Simulation summary

Ba2AuInO4 in P4/mmm was studied in r2SCAN meta-GGA, where its bulk elastic modulus equals 94 GPa.
K2Cr3Cl2F6 in P21/c was studied in r2SCAN+U, where its Vzz(K) equals -0.34 ×10²¹ V/m², its asymmetry parameter η of the K EFG tensor equals 0.40, its K quadrupolar coupling constant CQ (absolute value) equals 0.502 MHz, its position of the highest-frequency peak in the potassium NQR spectrum equals 0.258 MHz, its Vzz(Cl) equals 4.85 ×10²¹ V/m² and its asymmetry parameter η of the Cl EFG tensor equals 0.80.